DFT results

* rhombohedral Hf4C3P (R-3m): DFT-r2SCAN bulk modulus 214 GPa
* rhombohedral CuZnTe2 (R3m): r2SCAN+rVV10 resistivity times mean free path along worst axis 24.1 ×10⁻¹⁶ Ω m²